First-principles data

oxidative addition Rh(CH2CHCH2)(CO)2(g) + PH3(g) → RhH(CH2CHCH2)(PH2)(CO)2(g) by ωB97X-D3(BJ) (remark: a species has a lower, rearranged form) → Hirshfeld partial charge on Rh in the reaction product 0.27 e